With HSE06, we obtain for Zn substituting for Ag in Ag2PtF6 [R-3] (1 in 8) a theoretical widest gap near the Fermi level of 2.558 eV, a theoretical gap between filled and empty levels of 0.000 eV, a net spin moment of the cell of 1 μB and a largest spin moment on one atom of 0.199 μB. With LAK, we obtain for RaLi₂GeSe₄ [I4̄2m, No. 121] a hole mass (harmonic mean over directions) of 0.892 m_e. With r2SCAN+SOC, we obtain for ZnRb₂AsH [P2₁/m, No. 11] a formation energy of -0.46 eV per atom. With HSE06, we obtain for the (100) surface of MoRh4Pt4 [I4/mmm] (4.1 Å film) a work function of 5.35 eV. With PBEsol, we obtain for a (110)-oriented TcCs₂Br₆ surface [Fm3̄m, No. 225] (t_film = 14.8 Å) a work function of 5.32 eV. Calculations on a (100)-oriented Li₂RbF₃ surface [Immm, No. 71] (t_film = 5.8 Å) with mBEEF yield an ionization potential of 7.30 eV. Calculations on the (010) surface of FeAsTe [P21/c] (12.1 Å film) with PBEsol yield an electron affinity of 4.90 eV. With HSE06, we obtain for the (110) surface of CaScHf2N4 [Imma] (11.4 Å film) a work function of 1.71 eV.